[PBE+D3(BJ)] trigonal Al₂PSb (P3m1), -4.5% biaxial strain in the (0001) plane, other dimensions held (remark: doubtful: the gap is so narrow that the bands may be crossed or inverted): calculated lowest direct bandgap = 0.578 eV
[r2SCAN] tetragonal HfNbC₂ (P4/mmm), 1 + 1 superlattice: volume = 11.8 Å3/atom